DFT results

HgCd2ZnLa4Si4 [C2] was studied in PET-MAD-S 1.6 (machine-learned potential), where its transverse sound velocity vt of the polycrystalline aggregate equals 2.343 km/s and its Debye temperature from elastic constants equals 268.0 K.
Within r2SCAN meta-GGA, Ti4ZrHf3As4 [Amm2] is found to have a transverse sound velocity vt of the polycrystalline aggregate of 2.930 km/s and a Debye temperature from elastic constants of 375.5 K.
SnIn2CdAs3P [Cm] was studied in PET-OMat-S (machine-learned potential), where its transverse sound velocity vt of the polycrystalline aggregate equals 2.209 km/s and its Debye temperature from elastic constants equals 239.2 K.
Within GGA-PBEsol, Ca2SnSiO6 [C2/m] is found to have a transverse sound velocity vt of the polycrystalline aggregate of 4.369 km/s and a Debye temperature from elastic constants of 655.5 K.
Within MACE-MPA-0 (machine-learned potential), Al3SbAs2 [Cmcm] is found to have a transverse sound velocity vt of the polycrystalline aggregate of 2.438 km/s and a Debye temperature from elastic constants of 299.4 K.
Cu3La3Mg3As2P4 [Cm] was studied in PET-MAD-S 1.6 (machine-learned potential), where its transverse sound velocity vt of the polycrystalline aggregate equals 2.897 km/s and its Debye temperature from elastic constants equals 345.9 K.
HfZrTaNbSn2 [C2] was studied in r2SCAN meta-GGA, where its transverse sound velocity vt of the polycrystalline aggregate equals 2.117 km/s and its Debye temperature from elastic constants equals 256.7 K.
Within GGA-PBEsol, GaCuMn [P-62m] is found to have a transverse sound velocity vt of the polycrystalline aggregate of 2.924 km/s and a Debye temperature from elastic constants of 415.4 K.
Within GGA-PBEsol, Cr3KCs2Te6 [C2/m] is found to have a transverse sound velocity vt of the polycrystalline aggregate of 1.934 km/s, a Debye temperature from elastic constants of 205.3 K and a mh* (harmonic average over directions) of 0.339 m_0.
Ag10ScMg [Imm2] was studied in SevenNet-l3i5 (machine-learned potential), where its transverse sound velocity vt of the polycrystalline aggregate equals 1.499 km/s and its Debye temperature from elastic constants equals 191.2 K.
Ga6PSb5 [C2] was studied in PET-OMat-S (machine-learned potential), where its transverse sound velocity vt of the polycrystalline aggregate equals 2.416 km/s and its Debye temperature from elastic constants equals 261.7 K.
Zr4Ti3HfO4 [P3m1] was studied in GGA-PBEsol, where its transverse sound velocity vt of the polycrystalline aggregate equals 3.564 km/s and its Debye temperature from elastic constants equals 487.7 K.